Calculated properties

HSE06 on r2SCAN geometries predicts that an O atom (bonded to 2 In and 2 Zn; 3.08 Å from the defect) at interstitial H (charge -1; as a hydroxyl; nearest metals Ga at 2.2 Å, Zn at 2.3 Å, Ga at 2.7 Å, Ga at 2.7 Å and In at 3.0 Å) in a-InGaZnO₄ (remark: such values missed their lab check; a learned potential made the glass; metals trap two of the electrons, and in HSE06 such forms are almost never as stable as charge +1) has a NQCC C_Q for ¹⁷O of 1.99 MHz.